Formula & Symmetry & Functional & Result \\
\hline
Mg2NiSn2 & C2/m & r²SCAN & wavelength (dip in reflectance) 720 nm; reflectance (dip in reflectance) 52 % \\
Ba12Ga6Al intermetallic & C2/m & r²SCAN & net moment 0.01 μB per atom \\
ordered Mg0.5Zn0.5Ru & P4mm & r²SCAN & wavelength (dip in reflectance) 440 nm; reflectance (dip in reflectance) 60 % \\
Ca5Au5Zn2 intermetallic & C2/m & r²SCAN & electrons per atom (filled shells, Au 5d) 9.8; band centre from the Fermi level (filled shells, Au 5d) -4.80 eV; electrons per atom (filled shells, Zn 3d) 10; band centre from the Fermi level (filled shells, Zn 3d) -7.77 eV \\
C18H16O6 & P-1 & r2SCAN+rVV10 & electrons per atom (filled shells, C 2p) 2.6; band centre from the valence band top (filled shells, C 2p) -5.51 eV; electrons per atom (filled shells, H 1s) 0.7; band centre from the valence band top (filled shells, H 1s) -5.67 eV; electrons per atom (filled shells, O 2p) 4.3; band centre from the valence band top (filled shells, O 2p) -4.45 eV \\
Sr2Ag3Sn6 intermetallic & P-62m & r²SCAN & reflectance (450 nm) 62 %; reflectance (550 nm) 58 %; reflectance (633 nm) 65 %; reflectance (650 nm) 65 % \\
C6H16Cl4MnN2 & P21/m & r2SCAN+rVV10 & mean Bader charge (N) -1.08 e; mean Bader charge (H) 0.15 e; mean Bader charge (Mn) 1.36 e; mean Bader charge (C) 0.24 e; mean Bader charge (Cl) -0.75 e \\
C6H4B2O4 & Pbca & r2SCAN+rVV10 & electron density of states mass 16 m_e; effective density of conduction states at 300 K 1.6e+21 per cm³; distance to the next conduction band 0.00 eV; hole mass 21 m_e; hole density of states mass 24 m_e; effective density of valence states at 300 K 2.9e+21 per cm³ \\
C13H13N3O2S & P-1 & r2SCAN+rVV10 & volume 9.6 Å³ per atom \\
BaYMn2O6 & C2/m & r2SCAN+U & mean Bader basin volume (Ba) 20.1 Å³; mean Bader basin volume (Y) 12.4 Å³; mean Bader basin volume (Mn) 7.1 Å³; mean Bader basin volume (O) 11.6 Å³ \\
ordered Ba0.75Sr0.25Ag & Pmm2 & r²SCAN & colour CIELAB (L*) 77; colour CIELAB (a*) -1; colour CIELAB (b*) 5; colour CIELAB (C*) 5 \\
ordered Na2Se0.5S0.5 & I41/amd & HSE06 & calculated least direct gap 3.26 eV; calculated band gap with spin-orbit coupling 3.19 eV \\
VPd14Sn & P4/mmm & r²SCAN & volume 15.1 Å³ per atom \\
Sr3InAlSn2 intermetallic & Imm2 & r²SCAN & mean Bader basin volume (Sr) 22.7 Å³; mean Bader basin volume (In) 37.9 Å³; mean Bader basin volume (Al) 23.0 Å³; mean Bader basin volume (Sn) 50.9 Å³ \\
Mg4Ag5Al intermetallic & P4/mmm & r²SCAN & colour CIELAB (L*) 89; colour CIELAB (a*) -4; colour CIELAB (b*) -4; colour CIELAB (C*) 6 \\
C20H22O4 & C2 & HSE06 & calculated band gap 2.87 eV \\